Formula; Case; Functional; Remark; Isotropic hyperfine interaction with the indium-115 nucleus [MHz]; Principal ¹¹⁵In hyperfine coupling constant of least magnitude [MHz]; ¹¹⁵In hyperfine coupling tensor principal component (intermediate in magnitude) [MHz]; ¹¹⁵In hyperfine coupling tensor principal component (largest in magnitude) [MHz]
amorphous InGaZnO4; "In atom (neighbours O at 2.03, 2.12 and 2.21 Å; nearest metal Ga at 3.00 Å; 3.94 Å from the defect) with the most spin in its sphere at an O vacancy holding one H (charge 0; as H on metal; the missing O was bonded to 3 In and 1 Zn; nearest metals In at 2.1 Å, Zn at 2.3 Å, In at 2.5 Å, In at 2.8 Å and Ga at 3.0 Å)"; HSE06 on r²SCAN geometries; "not checked against measurements; a learned potential made the glass; this method's Ga and In couplings were 30 to 70% too small in two measured radicals; the isotropic part lacks core polarization; this form is never the stable one in HSE06"; 6805; 6706; 6709; 6998